DFT results

When substitutional P on the Al sublattice at the Σ5 (310)/[001] STGB in θ-CuAl₂ (one solute atom per 0.91 nm²) is calculated with PBEsol (remark: not checked against measurements), the solute segregation energy to the energetically preferred site from a substitutional site in bulk CuAl₂ (negative if bound) is -0.49 eV.